Crystal & System & Method & Remark & Core-electron binding energy shift ΔCEBE of Zn 2p from the Zn mean in the defect-free film [eV] \\
\hline
amorphous InGaZnO4 of low density (4.75 g/cm³) & Zn atom (neighbours O at 1.89, 2.04, 2.04 and 2.14 Å; nearest metal Ga at 2.70 Å), defect-free, quenched sample 8 & HSE06 ΔSCF on r2SCAN geometries & not checked against measurements; a learned potential made the glass & 0.56 \\